Task: estimate the r²SCAN result for Co substituting for Si at the Σ3 (112)[1-10] symmetric tilt grain boundary in fluorite CoSi2 (0.96 solutes per nm² of boundary) (remark: not checked against measurements).
Answer: E<sub>seg</sub> at the most stable site vs. the same site type in bulk CoSi<sub>2</sub> (negative if bound) -0.79 eV